{"formula": "HfRuCoAl", "sg": "F-43m, cubic", "xc": "DFT (PBEsol)", "density of states within about 0.2 eV of the Fermi level [states/eV per atom]": 0.114, "shear modulus (Hill average) [GPa]": 108.9, "Young's modulus (Hill average) [GPa]": 277.6, "elastic constant C11 [GPa]": 361.6, "elastic constant C12 [GPa]": 126.8, "elastic constant C44 [GPa]": 103.6}
{"formula": "V2WMo2", "sg": "R-3m, rhombohedral", "xc": "OFR2", "density of states within about 0.2 eV of the Fermi level [states/eV per atom]": 0.583}
{"formula": "Sc2HfVO", "sg": "P4/mmm, tetragonal", "xc": "LAK", "remark": "not the ground state", "density of states within about 0.2 eV of the Fermi level [states/eV per atom]": 0.645, "spin polarisation near the Fermi level [%]": -16.09, "largest spin moment on one atom [μB]": 1.904}
{"formula": "Sr2Cu", "sg": "Pnnm, orthorhombic", "xc": "HSE06 hybrid DFT", "density of states within about 0.2 eV of the Fermi level [states/eV per atom]": 0.620, "shear modulus (Hill average) [GPa]": 9.47, "Young's modulus (Hill average) [GPa]": 24.07, "Poisson's ratio (Hill average)": 0.271, "longitudinal speed of sound in a polycrystal [km/s]": 3.084, "transverse speed of sound in a polycrystal [km/s]": 1.730}